RbLuCuTe3 (space group Cmcm) by r2SCAN+rVV10 => unsigned quadrupole coupling constant (QCC) of Lu 550 MHz, highest NQR transition frequency for Lu 114 MHz, electric field gradient (EFG) Vzz at copper nuclei -1.68 ×10²¹ V/m², EFG asymmetry parameter η at the Cu site 0.57, unsigned quadrupole coupling constant (QCC) of Cu 8.95 MHz, highest NQR transition frequency for Cu 4.71 MHz
Sc2HfZn5 (space group I4/mmm) by r2SCAN => unsigned quadrupole coupling constant (QCC) of Hf 834 MHz, highest NQR transition frequency for Hf 179 MHz
Ti2MnIr2CuAl2 (space group P-4m2) by r2SCAN => unsigned quadrupole coupling constant (QCC) of Mn 12.6 MHz, highest NQR transition frequency for Mn 3.79 MHz, electric field gradient (EFG) Vzz at aluminum nuclei -0.74 ×10²¹ V/m², EFG asymmetry parameter η at the Al site 0.57, unsigned quadrupole coupling constant (QCC) of Al 2.64 MHz, highest NQR transition frequency for Al 0.749 MHz
Zr10Al6O (space group P-31m) by r2SCAN => unsigned quadrupole coupling constant (QCC) of O 0.401 MHz, highest NQR transition frequency for O 0.120 MHz